{"formula": "TaMoSe2Te2", "sg": "P-6m2", "case": "neutral Mo-on-Te antisite, 24-atom cell", "xc": "rev-vdW-DF2", "near-Fermi-level density of states (DOS, window half-width ≈ 0.4 eV) [states/eV per atom]": 0.336}
{"formula": "phenacite-type trigermanium tetranitride", "case": "N-site O (site 2 of 2), 1 in 16", "xc": "PBEsol", "a-axis lattice constant [Å]": 8.152, "c [Å]": 3.114, "average nearest-neighbor distance at the 3-coordinate dopant site [Å]": 1.930, "relative change in mean atomic volume [%]": 1.980}
{"formula": "Ga₂AlAs₂Sb", "sg": "P1", "xc": "PBE", "density [g/cm^3]": 4.703, "mean NN distance [Å]": 2.520, "a-axis lattice constant [Å]": 7.231, "cell length b [Å]": 7.236, "c [Å]": 7.236, "average bond length from Ga to its 4 closest atoms [Å]": 2.562}
{"formula": "Sc2GaAlN4", "sg": "P3m1", "case": "(11-20) surface, 5.0 Å film", "xc": "PBEsol", "mean NN distance [Å]": 1.921, "vertical distance between the film's topmost and bottommost nuclei [Å]": 3.531, "shortest interatomic distance [Å]": 1.807}
{"formula": "MoSi2-type Hf2Cu", "sg": "I4/mmm", "case": "neutral Cu-on-Hf antisite, under -1% of biaxial strain in the (001) plane, 27-atom cell", "xc": "r²SCAN", "near-Fermi-level density of states (DOS, window half-width ≈ 0.4 eV) [states/eV per atom]": 0.654}
{"formula": "GeSiO4", "sg": "C2", "xc": "PBEsol", "atomic volume [Å³/atom]": 16.4}
{"formula": "GeSb2Se4", "sg": "R3m", "case": "sheet, 1 layer", "xc": "r2SCAN+rVV10", "remark": "doubtful", "ionization energy [eV]": 4.97}
{"formula": "LiSiNO", "sg": "Pca2₁", "xc": "HSE06@PBE", "computed E_g (direct) [eV]": 7.068}